First-principles data

formula	space group	method	remark	result
Zr6MoTe2 (zirconium molybdenum telluride)	No. 189	r²SCAN	the magnetic order is undecided	largest atomic moment 0.21 μB; magnetisation 0.07 T; size of the spin polarisation at Fermi level 45 %; lead of parallel spins over the best other order 1 meV per magnetic atom
Li4Zn3O5 (lithium zinc oxide)	No. 5	r²SCAN	-	mean electron effective mass 0.43 electron masses